Calculated properties

[HSE06] orthorhombic CuMgGaTe3 (C2221, No. 20): formation enthalpy = -0.61 eV atom⁻¹
[r2SCAN] triclinic TlHg2RhF6 (P-1, No. 2): formation enthalpy = -1.63 eV atom⁻¹
[r²SCAN+rVV10] tetragonal BaPtS2 (P4/mbm, No. 127): formation enthalpy = -1.46 eV atom⁻¹
[r2SCAN] cubic Pd3CdH (Pm-3m, No. 221): formation enthalpy = -0.31 eV atom⁻¹
[PBEsol] rhombohedral Cs4PbF6 (R-3c, No. 167): formation enthalpy = -2.58 eV atom⁻¹
[r2SCAN] antifluorite Li2S (Fm-3m): formation enthalpy = -1.52 eV atom⁻¹; vs observed: formation enthalpy -441.4 kJ/mol (298.15 K)
[r²SCAN+rVV10] wurtz-kesterite Cu2ZnSiSe4: formation enthalpy = -0.48 eV atom⁻¹
[r2SCAN] tetragonal SrMgSi (P4/nmm, No. 129): formation enthalpy = -0.48 eV atom⁻¹
[r²SCAN+rVV10] tetragonal ScCu2 (I4/mmm, No. 139): formation enthalpy = -0.24 eV atom⁻¹
[r²SCAN+rVV10] rhombohedral PdSbPo (R3, No. 146): formation enthalpy = -0.30 eV atom⁻¹
[PBE] trigonal Ca2HgBr6 (P-31m, No. 162): formation enthalpy = -1.46 eV atom⁻¹
[r2SCAN] tetragonal Ti3Cu (P4/mmm, No. 123): formation enthalpy = 0.01 eV atom⁻¹